DFT results

Compound; Space group; Case; Functional; Mean CLTE, 300 K to 1000 K (MD, universal potential) [ppm/K]
Mn₂Fe(CN)₆ (manganese(II) hexacyanoferrate(II)); P3̄1m; temperature: 1000; PET-OMat, by classical dynamics; 15.5